* rock salt calcia: DFT-r2SCAN speed of sound (longitudinal, polycrystalline) 8.186 km/s, transverse elastic wave velocity in the polycrystal 4.927 km/s, elastic Debye temperature θD 676.7 K; vs experimental value: longitudinal speed of sound = 8.211 km/s (rock salt, single crystal, 298 K, Hill average from single-crystal constants, ultrasonic pulse), transverse speed of sound = 4.928 km/s (rock salt, 298 K, Hill average of single-crystal constants, pulse ultrasonics), Debye temperature = 673 K (298 K, from elastic constants, sound velocities)
* In₅AlAs₂P₄ (P1, #1): PET-OMAD-S (machine-learned potential) speed of sound (longitudinal, polycrystalline) 4.623 km/s, transverse elastic wave velocity in the polycrystal 2.477 km/s, elastic Debye temperature θD 280.2 K
* MgRuIrGe (F4̄3m, #216): SevenNet-l3i5 (machine-learned potential) speed of sound (longitudinal, polycrystalline) 4.916 km/s, transverse elastic wave velocity in the polycrystal 2.340 km/s, elastic Debye temperature θD 322.7 K
* Ta₃TiCu₃ (P6̄m2, #187): DFT-PBEsol speed of sound (longitudinal, polycrystalline) 4.896 km/s, transverse elastic wave velocity in the polycrystal 2.598 km/s, elastic Debye temperature θD 352.5 K